With DFT (PBEsol), we obtain for Ge diffusion along the Σ11 symmetric tilt grain boundary of fcc Rh with boundary plane (113) and tilt axis [1-10] (remark: the same calculation in r2SCAN missed its lab check) an E_seg relative to the most stable bulk Rh site (negative = bound) of -0.32 eV.